{"compound": "SnGe3Si6", "space_group": "R3m", "system": "+2.4% biaxial strain in the (0001) plane", "method": "MACE-MPA-0 (machine-learned potential)", "frequency of the lowest Γ-point optical mode (negative values denote imaginary frequencies) [1/cm]": 51.42}
{"compound": "Au2Cs3I", "space_group": "Immm, No. 71", "system": "at the lattice parameters of Cs3Au2Br", "method": "vdW-DF3-opt1", "frequency of the lowest Γ-point optical mode (negative values denote imaginary frequencies) [1/cm]": 18.92}
{"compound": "K2Cu2SeTe", "space_group": "P-6m2", "method": "r2SCAN", "frequency of the lowest Γ-point optical mode (negative values denote imaginary frequencies) [1/cm]": 33.78}
{"compound": "AlS4W", "space_group": "Cmmm, No. 65", "system": "applied [100]–[001] shear of +5.4%", "method": "optPBE-vdW", "frequency of the lowest Γ-point optical mode (negative values denote imaginary frequencies) [1/cm]": -141.4}
{"compound": "MgPtZn", "space_group": "Amm2, No. 38", "method": "PET-MAD-S 1.6 (machine-learned potential)", "frequency of the lowest Γ-point optical mode (negative values denote imaginary frequencies) [1/cm]": 63.87}
{"compound": "MoFeCoPb", "space_group": "F-43m", "system": "on the lattice of CrFeCoPb", "method": "PET-OMat-S (machine-learned potential)", "frequency of the lowest Γ-point optical mode (negative values denote imaginary frequencies) [1/cm]": 126.5}
{"compound": "Mo3Ta4", "space_group": "P6/mmm, No. 191", "system": "at the lattice parameters of Ta4Cr3", "method": "r2SCAN", "frequency of the lowest Γ-point optical mode (negative values denote imaginary frequencies) [1/cm]": 105.3}
{"compound": "C2Ge5Sn", "space_group": "R3m, No. 160", "system": "-0.75% (0001) biaxial strain", "method": "PET-OMAD-S (machine-learned potential)", "frequency of the lowest Γ-point optical mode (negative values denote imaginary frequencies) [1/cm]": 46.18}
{"compound": "WMoSe3Te", "space_group": "P3m1", "method": "r2SCAN+D3(BJ)", "frequency of the lowest Γ-point optical mode (negative values denote imaginary frequencies) [1/cm]": 23.62}
{"compound": "AlAsC2Mo4", "space_group": "P-6m2, No. 187", "method": "PBEsol", "frequency of the lowest Γ-point optical mode (negative values denote imaginary frequencies) [1/cm]": 61.16, "phonon contribution to the basal-plane electrical resistivity at 300 K [μΩ-cm]": 38.50, "c-axis electron-phonon resistivity at 300 K [μΩ-cm]": 169.8, "λ_e-ph": 1.117, "electronic mean free path at T = 300 K [nm]": 1.899}
{"compound": "AgCuTi2", "space_group": "P4mm, No. 99", "method": "HSE06", "frequency of the lowest Γ-point optical mode (negative values denote imaginary frequencies) [1/cm]": 154.0}
{"compound": "Sn7C", "space_group": "Pm", "method": "PBEsol", "frequency of the lowest Γ-point optical mode (negative values denote imaginary frequencies) [1/cm]": 18.02}
{"compound": "T′-phase lanthanum cuprate", "method": "BEEF-vdW", "frequency of the lowest Γ-point optical mode (negative values denote imaginary frequencies) [1/cm]": 106.4}
{"compound": "hafnia (HfO2)", "space_group": "Pbca, No. 61", "method": "PBEsol", "frequency of the lowest Γ-point optical mode (negative values denote imaginary frequencies) [1/cm]": 77.14, "direction-averaged optical dielectric constant": 4.529, "static refractive index n(0) averaged over directions": 2.128, "experimental value": "HfO2 (phase not stated): electronic permittivity 4 (refractive index squared), refractive index 2.122 (at 589 nm)"}
{"compound": "GeNbP", "space_group": "P4/nmm, No. 129", "method": "HISS", "frequency of the lowest Γ-point optical mode (negative values denote imaginary frequencies) [1/cm]": 117.2}
{"compound": "ScY2AlN4", "space_group": "I-4", "method": "PBEsol", "frequency of the lowest Γ-point optical mode (negative values denote imaginary frequencies) [1/cm]": 174.0, "direction-averaged optical dielectric constant": 6.509, "static refractive index n(0) averaged over directions": 2.551, "signed birefringence (n_ε − n_ω)": -0.022}